Simulation summary

Ba2Pt4AuGe3 (P-4m2); DFT-r2SCAN; bandgap calculated with spin–orbit coupling (SOC) 0.00 eV
tetragonal Co1 Rh2 Sn1 (I4/mmm, no. 139); DFT-r2SCAN; Rh magnetic moment 0.39 Bohr magnetons; Co magnetic moment 2.13 Bohr magnetons
YMgRh4Sb2 (R-3m); DFT-r2SCAN; ε″ (interband, 0.5 eV) 49; ε″ (interband, 0.75 eV) 49; ε″ (interband, 1 eV) 23; ε″ (interband, 1.25 eV) 19; ε″ (interband, 1.5 eV) 21; ε″ (interband, 2 eV) 16
Rb2Li2ThO4 (C2/m); DFT-HSE06; calculated bandgap energy 5.12 eV
orthorhombic Au5 Nb1 Pd6 (Cmmm, no. 65); DFT-r2SCAN; CIELAB lightness 85; a* value 0.00; CIE 1976 b* coordinate 4; metric chroma C*_ab 4
tetragonal Br6 Cs3 Sb1 (P4₂/m, no. 84); r2SCAN+rVV10; B/G 2.01; P-wave velocity V_P 2.49 km/s; transverse speed of sound 1.36 km/s; average sound velocity 1.52 km/s; Debye temperature (Θ_D) 134 K; κ_L,min 0.26 W/mK
tetragonal Au1 Mg4 (I4/m, no. 87); DFT-r2SCAN (remark: elastically unstable); elastic stiffness constant C11 64.6 GPa; elastic stiffness constant C12 24.3 GPa; elastic stiffness constant C13 50.6 GPa; elastic stiffness constant C33 73.2 GPa; elastic stiffness constant C44 45.2 GPa; elastic stiffness constant C66 19.9 GPa
monoclinic In3 Sm2 Tb1 Te6 (C2/m, no. 12); r2SCAN+rVV10; Fermi-level DOS including spin-orbit effects 0.02 per eV per atom
Y4RhGa3 (Pmm2); DFT-r2SCAN; total magnetic moment per atom 0.10 μ_B/atom
monoclinic Ba5 Pd4 Sr1 (C2/m, no. 12); DFT-r2SCAN; μ_0M 0.018 T; DOS spin polarization at E_F -16 %
tetragonal Co3 Ga2 Ir1 Mn2 (P-4m2, no. 115); DFT-r2SCAN; heat of formation -0.30 eV atom⁻¹
cubic Ba1 F7 Ta1 (Pa-3, no. 205); DFT-r2SCAN; G-modulus 25.9 GPa; Young modulus 66.8 GPa; Poisson coefficient 0.29; density 6.16 g/cc; B 52.4 GPa; universal anisotropy index A^U 0.43
rhombohedral Ni1 Y2 Zn16 (R3m, no. 160); DFT-r2SCAN; worst-axis resistivity scaling figure of merit ρ_0 × λ 21.2 ×10⁻¹⁶ Ω m²
monoclinic Al1 Ba2 Ga4 (P2₁/m, no. 11); DFT-r2SCAN; ε″ (interband, 0.5 eV) 47; ε″ (interband, 0.75 eV) 42; ε″ (interband, 1 eV) 33; ε″ (interband, 1.25 eV) 30; ε″ (interband, 1.5 eV) 26; ε″ (interband, 2 eV) 30
orthorhombic La1 Li1 N4 Th2 (Cmcm, no. 63); DFT-r2SCAN; occupation n_5d per La atom 1.5; occupied La 5d band centre relative to the VBM -1.98 eV; occupation n_4f per La atom 0.2; occupied La 4f band centre relative to the VBM -1.46 eV; occupation n_6d per Th atom 1.8; occupied Th 6d band centre relative to the VBM -2.35 eV
Na3Ca2PaSe6 (C2/m); r2SCAN+rVV10; E_above_hull 0.0 meV per atom; cohesive energy 4.39 eV atom⁻¹; density 4.61 g/cc; formation energy E_f calculated with spin–orbit coupling (SOC) -1.820 eV atom⁻¹
Sc7S (Cmcm); DFT-r2SCAN; intraband plasma frequency 1.56 eV; RMS Fermi velocity 1.77 ×10⁵ m/s; interconnect figure of merit ρλ 39.1 ×10⁻¹⁶ Ω m²; ω_p,min 0.67 eV; ħω_p (max) 2.52 eV; electrical resistivity times electron mean free path (ρ·λ) for transport along the best axis 15.7 ×10⁻¹⁶ Ω m²
monoclinic Co1 Fe1 Pt3 (P2₁/m, no. 11); DFT-r2SCAN; worst-axis resistivity scaling figure of merit ρ_0 × λ 16.3 ×10⁻¹⁶ Ω m²; transport spin polarization P_t 75 %
Sc6Ni5Ge (Cmmm); DFT-r2SCAN; CIELAB lightness 66; a* value 1; CIE 1976 b* coordinate -6; metric chroma C*_ab 6
Ho5Tc2O12 (C2/m); DFT-r2SCAN; energy separation to the next valence band of the same spin 0.06 eV
rhombohedral As2 Ni3 Sn2 (R-3m, no. 166); DFT-r2SCAN; Re ε_r at 633 nm wavelength 6.1; absorptive part ε_2 of the complex permittivity for 633 nm light 28
tetragonal Ga2 Ni1 Rh4 Sc1 (P4/mmm, no. 123); DFT-r2SCAN; total magnetic moment per atom 0.00 μ_B/atom
rhombohedral Ge1 Hf2 Mn3 (R-3m, no. 166); DFT-r2SCAN; ε″ (interband, 0.5 eV) 53; ε″ (interband, 0.75 eV) 44; ε″ (interband, 1 eV) 38; ε″ (interband, 1.25 eV) 32; ε″ (interband, 1.5 eV) 27; ε″ (interband, 2 eV) 21
cubic Fe4 Mo1 Ni1 (F-43m, no. 216); DFT-r2SCAN; μ_0M 1.26 T; DOS spin polarization at E_F -34 %
TiMnPtGa (F-43m); DFT-r2SCAN; absolute value of the spin moment μ_S at the Mn site (SOC included) 3.47 Bohr magnetons
orthorhombic K1 Pt1 Rb1 S2 (Imm2, no. 44); r2SCAN+rVV10; m_h* along a 0.76 m_0; m_h* (∥ b) 1.6 m_0; hole eff. mass (c direction) 18 m_0
monoclinic Ac2 Ca1 Ce1 P4 (P2/m, no. 10); r2SCAN+rVV10 shifted to the HSE06 gap; RI at 589 nm (along b) 2.87; index of refraction along a at a wavelength of 589 nm 2.97; RI (λ = 589 nm, ⊥ ab plane) 3.17
Eu3PaO6 (R-3); DFT-r2SCAN; bandgap calculated with spin–orbit coupling (SOC) 0.00 eV
tetragonal Ag4 Ca1 Pd2 (I4/mmm, no. 139); DFT-r2SCAN; occupation n_4d per Pd atom 9.5; mean energy of the filled palladium 4d states measured from the Fermi level -2.29 eV; occupation n_4d per Ag atom 9.9; mean energy of the filled silver 4d states measured from the Fermi level -4.86 eV
SrLaPdAg (Amm2); DFT-r2SCAN; distance between the nearest palladium and silver atoms 2.94 Å; distance between the nearest lanthanum and palladium atoms 3.12 Å; distance between the nearest strontium and silver atoms 3.19 Å
tetragonal Au7 Ge1 Sr2 (P-4m2, no. 115); DFT-r2SCAN; Fermi-level DOS including spin-orbit effects 0.33 per eV per atom
HfCoAl4 (Pmma); DFT-r2SCAN; Fermi-level DOS including spin-orbit effects 0.58 per eV per atom; cohesive energy per atom with spin-orbit coupling (SOC) 4.52 eV atom⁻¹